Simulation summary

1. wurtzite ZnO (space group P63mc), Cu on Zn's site next to S on O's site, charge +1, spin 1, about Cs symmetry, nucleus: Zn with 4 O at 1.94 to 2.03 Å, 3.03 Å from the atom with the most spin: DD-PBE0 on HSE06 geometries zinc-67 nuclear quadrupole coupling constant (NQCC) 15.1 MHz, net unpaired spin inside the atomic Voronoi polyhedron 0.004 electrons
2. alpha-Al2O3 (space group R-3c), C on Al's site next to Zn on Al's site, charge +2, spin 1, about C1 symmetry, nucleus: Zn with 5 O at 1.92 to 2.12 Å, part of the defect, 1.96 Å from the atom with the most spin: PBEsol on HSE06 geometries (remark: the sign means little, as η is near 1) zinc-67 nuclear quadrupole coupling constant (NQCC) -16.8 MHz